First-principles data

RPBE at r²SCAN's lattice gives S on As's site next to Si on As's site in zinc-blende GaAs (space group F-43m) (charge 0, Cs symmetry) a mean distance from Si to 4 Ga neighbours (for the defect's Si, 64-site cell, one k-point) of 2.367 Å and a mean distance from S to 4 Ga neighbours (for the defect's S, 64-site cell, one k-point) of 2.482 Å.